{"compound": "the reaction W(CH2)(CH3)* → W(CH3)* + CH2* on Si-terminated tetragonal WSi2(112)", "method": "harmonic transition-state theory on RPBE//rev-vdW-DF2", "remark": "the surface itself rearranges", "log10 of the backward rate constant in s⁻¹ (300 °C, per site at unit coverages)": 4.3}
{"compound": "the gas-phase reaction HfCl4(NCMe) → HfCl4 + MeCN", "system": "NCMe: acetonitrile", "method": "a collision-limit estimate on CCSD(T)//PBE0-D3(BJ)", "remark": "not checked against measurements", "log10 of an upper bound on the high-pressure rate constant in s⁻¹ (200 °C)": 9.7, "log10 of an upper bound on the high-pressure rate constant in s⁻¹ (300 °C)": 11.0, "log10 of an upper bound on the high-pressure rate constant in s⁻¹ (400 °C)": 11.9}
{"compound": "amorphous In-Zn-O with In:Zn = 1:5", "system": "Zn atom (with a share of the trapped electrons; neighbours O at 1.90 and 2.08 Å; nearest metal Zn at 2.73 Å; 2.59 Å from the defect) at an O vacancy holding one H (charge -1; as H on metal; the missing O was bonded to 4 Zn; nearest metals Zn at 1.8 Å, Zn at 1.9 Å, Zn at 2.4 Å, Zn at 2.6 Å and Zn at 3.2 Å)", "method": "r2SCAN ΔSCF", "remark": "not checked against measurements; a learned potential made the glass; it may ionize in a larger cell; metals trap two of the electrons, and in HSE06 such forms are almost never as stable as charge +1; without the cell's charged background, about 0.2 eV higher per unit of positive charge", "core-level Zn 2p binding-energy shift (relative to its element's mean in the defect-free film) [eV]": -0.15}
{"compound": "dissociation of adsorbed CH2CH into adsorbed C2H2 and H on the Ni/Si-terminated NiSi(111) surface", "method": "harmonic transition-state theory on r2SCAN+rVV10//rev-vdW-DF2", "remark": "the same calculation in rev-vdW-DF2 missed its lab check on barriers", "log10 of the forward rate constant in s⁻¹ (200 °C)": -0.2, "log10 of the forward rate constant in s⁻¹ (300 °C)": 2.2, "log10 of the forward rate constant in s⁻¹ (400 °C)": 3.8, "log10 of the backward rate constant in s⁻¹ (300 °C, per site at unit coverages)": 2.5}
{"compound": "Cl-covered Rh(111) (4.0 Cl atoms per nm² on the terrace)", "system": "etch step *RhCl2 + *Cl → RhCl3(g) (the Rh is an adatom, and takes Cl from the terrace), 0.99 nm² supercell", "method": "rev-vdW-DF2//r2SCAN+rVV10", "remark": "not checked against measurements; its electronic state is in doubt; r2SCAN+rVV10's magnetism here may be an artefact", "reaction energy (to the adsorbed products, before desorption) [eV]": 0.20, "reaction energy (to the adsorbed product in its lowest form found) [eV]": -0.04}
{"compound": "alpha-quartz SiO2", "space_group": "P3221", "system": "As on Si's site next to As on Si's site, charge +1, spin 1/2, about C1 symmetry, nucleus: As with 4 O at 1.68 Å, part of the defect, 3.15 Å from the atom with the most spin", "method": "DFT-HSE06", "remark": "this charge is never the stable one; the isotropic part lacks core polarization; in a test radical the isotropic part was over 25% off the all-electron value", "principal ⁷⁵As hyperfine value (smallest in size) [MHz]": -5.01, "principal ⁷⁵As hyperfine value (middle in size) [MHz]": -15.7, "principal ⁷⁵As hyperfine value (largest in size) [MHz]": -20.4}
{"compound": "gas-phase dissociative electron attachment e⁻ + GaBr3(PMe3) → GaBr2(PMe3) + Br⁻", "method": "B2GP-PLYP-D3(BJ)//ωB97X-D3(BJ)", "remark": "not checked against measurements", "thermochemical threshold energy at 0 K [eV]": 0.67}
{"compound": "polar orthorhombic (Pca21) ZrO2 with Gd on 3.12% of the cation sites and Ta on 3.12% of the cation sites", "system": "stress-free, one quasi-random Zr30GdTaO64 cell", "method": "r2SCAN+rVV10", "mean Bader charge of Gd [e]": 2.21, "mean Bader charge of Zr [e]": 2.69, "mean Bader charge of Ta [e]": 3.04, "mean Bader charge of O [e]": -1.34}